the second intermediate in the aqueous cleavage of the Zr-O bond of Zr(OH)3-OZr(OH)3 (a cluster model of ZrO2) by HF2⁻, 1 further explicit water, etchant at 1 mol/L, a path on which the metal first binds the new group; at this point: with the bond whole and a new group other than water on the metal by B3LYP-D4/C-PCM → Zr–O distance to the leaving group 2.035 angstrom
first intermediate in the aqueous cleavage of the Zr-O bond of Zr(OH)$_{3}$-OZr(OH)$_{3}$ (a cluster model of ZrO$_{2}$) by F⁻, 2 further explicit waters, etchant at 1 mol/L, a path on which the metal first binds the new group; at this point: with the bond whole and a new group other than water on the metal by B3LYP-D4/C-PCM → Zr–O distance to the leaving group 2.023 angstrom, zirconium–fluorine distance in the new bond 2.010 angstrom, angle between the newly bound group and the leaving group at the reaction center 97 °
second transition state for cleavage of the Zr–O bond in the ZrO$_{2}$ cluster model Zr(OH)$_{3}$-OZr(OH)$_{3}$ by H$_{2}$PO$_{4}$⁻ in water, 3 further explicit waters, etchant at 1 mol/L, a path on which the metal first binds the new group; at this point: H transfer by B3LYP-D4/C-PCM → Zr–O distance to the leaving group 2.389 angstrom, absolute value of the imaginary frequency 524 cm-1
first intermediate in the aqueous cleavage of the Zr-O bond of Zr(OSiH3)2(OH)-OSiH3 (a cluster model of a silicate of Zr) by H2O2 (keeping its O-O bond), 3 further explicit waters, etchant at 1 mol/L, a path on which the metal first binds the new group; at this point: with the bond whole and a new group other than water on the metal by B3LYP-D4/C-PCM → Zr–O distance to the leaving group 1.999 angstrom
the first transition state in the aqueous cleavage of the Zr-O bond of ZrF3-OSi(OH)3 (a cluster model of a silicate of Zr) by HF with H3O⁺, 3 further explicit waters, etchant at 1 mol/L, its parts already together, a path on which the metal first binds the new group; at this point: Zr-F forms by B3LYP-D4/C-PCM → Zr–O distance to the leaving group 1.994 angstrom, absolute value of the imaginary frequency 65 cm-1, d(Zr–F) of the forming bond 2.818 angstrom, ∠(incoming group···central atom–leaving group) 74 °